Simulation summary

When RuSi (Pm-3m) (in biaxial tension in (100), equal strains in the plane, free along its normal) is calculated with RPBE (remark: not checked against measurements; in r2SCAN an instability sets in before the peak), the ideal biaxial strength (first peak of the true stress) is 36.9 GPa and the engineering biaxial strain at the peak stress is 14 %.